DFT results

With PET-OMat-S (machine-learned potential), we obtain for Ti$_{2}$NbTaCo$_{4}$Si$_{4}$ in Pmm2 (remark: doubtful: the cell and its end members may not have kept one structure) an energy of mixing ΔE$_{mix}$ (reference states: Ti$_{3}$TaCo$_{4}$Si$_{4}$ and Nb$_{3}$TaCo$_{4}$Si$_{4}$, both in space group Pmm2) of -15.54 meV per atom.